Calculated properties

## NiAs-type CrSb, (10-10) slab, 6.8 Å thick film
r²SCAN+rVV10 results
remark: doubtful: it includes the strain energy of another functional's geometry
E_surf: 1.15 J m⁻²